{"compound": "Si-Sr-Zr-O-N glass (cation ratio Si:Sr:Zr = 50:32:18, N/(N+O) = 0.35)", "method": "DFT (r2SCAN)", "remark": "a learned potential made the glass", "static relative permittivity": 12.488}
{"compound": "Ta0.72Ga0.17Hf0.11Ox glass", "method": "DFT (r2SCAN)", "remark": "a learned potential made the glass", "static relative permittivity": 15.968}
{"compound": "amorphous H37B36Si27 at 2.069 g/cm³", "method": "DFT (r2SCAN)", "remark": "a learned potential made the glass", "static relative permittivity": 12.717}
{"compound": "amorphous Hf74Ti12Ta8Mg6 oxide", "method": "DFT (r2SCAN)", "remark": "a learned potential made the glass", "static relative permittivity": 20.309}
{"compound": "Ge–Te–Se glass (50 at.% Ge, 19 at.% Te and 31 at.% Se)", "method": "DFT (r2SCAN)", "remark": "a learned potential made the glass", "static relative permittivity": 27.159}
{"compound": "Si0.58Sr0.23B0.19Ox glass", "method": "DFT (r2SCAN)", "remark": "a learned potential made the glass", "static relative permittivity": 5.937}
{"compound": "Sn0.69Zn0.12Ga0.1Al0.09Ox glass", "method": "DFT (r2SCAN)", "remark": "a learned potential made the glass", "static relative permittivity": 13.598}
{"compound": "SiYOx glass (Si:Y = 89:11)", "method": "DFT (r2SCAN)", "remark": "a learned potential made the glass", "static relative permittivity": 5.143}
{"compound": "amorphous Ti72Ba28 oxide", "method": "DFT (r2SCAN)", "remark": "a learned potential made the glass", "static relative permittivity": 23.521}
{"compound": "Al0.61Si0.16P0.12B0.11Ox glass", "method": "DFT (r2SCAN)", "remark": "a learned potential made the glass", "static relative permittivity": 6.457}
{"compound": "Si0.5Sr0.3Ti0.2Ox glass", "method": "DFT (r2SCAN)", "remark": "a learned potential made the glass", "static relative permittivity": 8.680}
{"compound": "aluminum yttrium oxide glass (Y/(Al+Y) = 0.23)", "method": "DFT (r2SCAN)", "remark": "a learned potential made the glass", "static relative permittivity": 10.016}